According to transition-state theory on ωB97M-V//r²SCAN+rVV10, bis(ethylbenzene)molybdenum adsorbed on Si-H-terminated α-cristobalite SiO2(101) (4.9 groups/nm²) (supercell area of 1.63 nm²) (remark: not checked against measurements) has a 150 °C rate constant for desorption as the intact molecule, as log10(k/s⁻¹) of 10.9 and a 250 °C rate constant for desorption as the intact molecule, as log10(k/s⁻¹) of 12.3. At the transition-state theory on optB88-vdW//r²SCAN+rVV10 level, bis(diethylamino)silane adsorbed on a full inhibitor layer of aniline (bound by aniline → C6H6N* + ½ H2; 5.4 per nm²), less one molecule per cell, on bare Cu(111) (1.48 nm² cell) (remark: not checked against measurements; with estimated vibrations) shows a 150 °C rate constant for desorption as the intact molecule, as log10(k/s⁻¹) of 10.7 and a 250 °C rate constant for desorption as the intact molecule, as log10(k/s⁻¹) of 12.3. According to transition-state theory on rev-vdW-DF2//r²SCAN+rVV10, (cyclopentadienyl)trimethoxohafnium adsorbed on a full inhibitor layer of aniline (bound by aniline + OH* → C6H6N* + H2O; 4.2 per nm²) on amorphous HfO2 with 6.7 OH/nm² (supercell area of 1.19 nm²) (remark: not checked against measurements; one patch of a glass that a learned potential made; with estimated vibrations) has a 150 °C rate constant for desorption as the intact molecule, as log10(k/s⁻¹) of 12.7. According to transition-state theory on optB88-vdW//r²SCAN+rVV10, H2 adsorbed on wurtzite CoO(0001) with 5.7 bridging OH per nm² (a model of cobalt's native oxide), carrying the product of MoO2Cl2 → MoO2Cl* + Cl* (supercell area of 1.40 nm²) (remark: not checked against measurements; this method nearly closes the oxide's gap) has a 150 °C rate constant for desorption as the intact molecule, as log10(k/s⁻¹) of 12.9, a 250 °C rate constant for desorption as the intact molecule, as log10(k/s⁻¹) of 12.9, a 350 °C rate constant for desorption as the intact molecule, as log10(k/s⁻¹) of 12.9 and a 450 °C rate constant for desorption as the intact molecule, as log10(k/s⁻¹) of 12.8. At the transition-state theory on r²SCAN+rVV10 level, H2O adsorbed on a full inhibitor layer of 2,2,6,6-tetramethyl-3,5-heptanedione (enol) (bound by Hthd + NH2* → C11H19O2* + NH3; 1.7 per nm²) on amorphous Si3N4 film surface with NH2 and NH site densities of 4.3 and 4.3 nm⁻², respectively (supercell area of 1.16 nm²) (remark: this method missed its lab check on layers' densities and losses; one patch of a glass that a learned potential made; the slab has a lower form) shows a 150 °C rate constant for desorption as the intact molecule, as log10(k/s⁻¹) of 12.7. According to transition-state theory on optB88-vdW//r²SCAN+rVV10, Mo(CO)6 adsorbed on a full inhibitor layer of iodoethane (bound by EtI → C2H5* + I*; 2.6 per nm²) on pristine Mo(110) (supercell area of 1.54 nm²) (remark: not checked against measurements; it binds more strongly between the inhibitors; the inhibitors move aside, over an unknown barrier; with estimated vibrations) has a 150 °C rate constant for desorption as the intact molecule, as log10(k/s⁻¹) of 11.7. At the transition-state theory on r²SCAN+rVV10 level, MoCl5 adsorbed on a full inhibitor layer of CF3C2H4SH (bound by CF3C2H4SH → C3H4SF3* + ½ H2; 6.1 per nm²), less one molecule per cell, on pristine W(110) (supercell area of 1.48 nm²) (remark: not checked against measurements; it binds more strongly between the inhibitors; the reference layer relaxed to a lower form; with estimated vibrations) shows a 250 °C rate constant for desorption as the intact molecule, as log10(k/s⁻¹) of 12.7. At the transition-state theory on optB88-vdW//r²SCAN+rVV10 level, bis(cyclopentadienyl)nickel adsorbed on a full inhibitor layer of butanethiol (bound by BuSH → C4H9S* + ½ H2; 5.6 per nm²) on pristine TiN(100) (supercell area of 1.78 nm²) (remark: not checked against measurements; the reference layer relaxed to a lower form; with estimated vibrations) shows a 150 °C rate constant for desorption as the intact molecule, as log10(k/s⁻¹) of 11.6 and a 250 °C rate constant for desorption as the intact molecule, as log10(k/s⁻¹) of 12.6. At the transition-state theory on optB88-vdW//r²SCAN+rVV10 level, HfCl4 adsorbed on Si(110) covered by a monolayer of hydrogen (one atom bound to each uppermost Si) (supercell area of 1.25 nm²) (remark: not checked against measurements) shows a 150 °C rate constant for desorption as the intact molecule, as log10(k/s⁻¹) of 11.5, a 250 °C rate constant for desorption as the intact molecule, as log10(k/s⁻¹) of 12.4 and a 350 °C rate constant for desorption as the intact molecule, as log10(k/s⁻¹) of 13.0. According to transition-state theory on r²SCAN+rVV10, HfCl4 adsorbed on a full inhibitor layer of butylphosphonic acid (bound by BuPO3H2 → PC4H10O3* + ½ H2; 5.4 per nm²), less one molecule per cell, on pristine Co(0001) (supercell area of 1.47 nm²) (remark: not checked against measurements; with estimated vibrations) has a 150 °C rate constant for desorption as the intact molecule, as log10(k/s⁻¹) of 12.5. According to transition-state theory on optB88-vdW//r²SCAN+rVV10, tetrakis(dimethylamido)hafnium adsorbed on a full inhibitor layer of acetic acid (bound by AcOH → C2H3O2* + ½ H2; 7.2 per nm²) on pristine Pt(111) (supercell area of 1.67 nm²) (remark: not checked against measurements; with estimated vibrations) has a 150 °C rate constant for desorption as the intact molecule, as log10(k/s⁻¹) of 11.7. At the transition-state theory on rev-vdW-DF2//r²SCAN+rVV10 level, MoOF4 adsorbed on a full inhibitor layer of acetylacetone (enol) (bound by Hacac + OH* → C5H7O2* + H2O; 3.6 per nm²), less one molecule per cell, on amorphous Al2O3 with 7.2 OH/nm² (supercell area of 1.11 nm²) (remark: not checked against measurements; one patch of a glass that a learned potential made; the slab has a lower form; with estimated vibrations) shows a 250 °C rate constant for desorption as the intact molecule, as log10(k/s⁻¹) of 8.9, a 400 °C rate constant for desorption as the intact molecule, as log10(k/s⁻¹) of 10.9 and a 550 °C rate constant for desorption as the intact molecule, as log10(k/s⁻¹) of 12.1. At the transition-state theory on r²SCAN+rVV10 level, Mo(CO)6 adsorbed on rutile SnO2(110), hydroxylated (terminal OH: 4.7 nm⁻², bridging OH: 4.7 nm⁻²) (supercell area of 1.29 nm²) (remark: not checked against measurements; sensitive to the slab's thickness) shows a 150 °C rate constant for desorption as the intact molecule, as log10(k/s⁻¹) of 12.6. According to transition-state theory on ωB97M-V//r²SCAN+rVV10, bis(ethylcyclopentadienyl)ruthenium adsorbed on a full inhibitor layer of (dimethylamino)trimethylsilane (bound by SiMe3(NMe2) + H* → SiC3H9* + C2H7N; 3.3 per nm²) on Si0.5Ge0.5(100) surface with each dimer's Si bearing OH and its Ge bearing H, on alternate sides of the dimer row (supercell area of 1.22 nm²) (remark: not checked against measurements; one random arrangement of the alloy; with estimated vibrations) has a 150 °C rate constant for desorption as the intact molecule, as log10(k/s⁻¹) of 11.8. At the transition-state theory on optB88-vdW//r²SCAN+rVV10 level, (tert-butyl)phosphine adsorbed on Ge(100)-2×1:H, with a single H on every dimer atom (supercell area of 1.28 nm²) (remark: not checked against measurements) shows a 150 °C rate constant for desorption as the intact molecule, as log10(k/s⁻¹) of 12.2 and a 250 °C rate constant for desorption as the intact molecule, as log10(k/s⁻¹) of 13.0. According to transition-state theory on rev-vdW-DF2//r²SCAN+rVV10, H2 adsorbed on AlN(0001), with NH2 on three in four of the top Al atoms and NH3 on the rest, carrying the product of N-H* + Ru(dmpd)2 → N-Ru(dmpd)* + Hdmpd (supercell area of 1.00 nm²) (remark: not checked against measurements; the polar slab has an unscreened field; the precursor's own reaction is doubtful; the reference surface relaxed to a lower form) has a 150 °C rate constant for desorption as the intact molecule, as log10(k/s⁻¹) of 11.9, a 250 °C rate constant for desorption as the intact molecule, as log10(k/s⁻¹) of 11.9, a 350 °C rate constant for desorption as the intact molecule, as log10(k/s⁻¹) of 11.8 and a 450 °C rate constant for desorption as the intact molecule, as log10(k/s⁻¹) of 11.8. According to transition-state theory on optB88-vdW//r²SCAN+rVV10, HfCl4 adsorbed on a full inhibitor layer of (dimethylamino)trimethylsilane (bound by SiMe3(NMe2) → SiC5H14N* + H*; 2.7 per nm²) on clean CoSi2(111) terminated by a Si-Co-Si trilayer (supercell area of 1.10 nm²) (remark: not checked against measurements; with estimated vibrations) has a 150 °C rate constant for desorption as the intact molecule, as log10(k/s⁻¹) of 11.9 and a 250 °C rate constant for desorption as the intact molecule, as log10(k/s⁻¹) of 12.8.